First-principles data

According to DFT-LDA, monoclinic MgCuGaTe3 (Cm) has a reciprocal of the direction-averaged inverse hole effective mass of 0.181 m₀.
According to DFT-LDA, hexagonal NaInAsH (P6_3mc) has an elastic stiffness c33 of 29.62 GPa, an elastic stiffness c44 of 19.15 GPa, a Poisson's ratio (Voigt–Reuss–Hill average) of 0.234, a longitudinal wave speed c_L in a polycrystal of 3.671 km/s, a polycrystalline transverse sound velocity of 2.163 km/s and a θ_D^el of 262.5 K.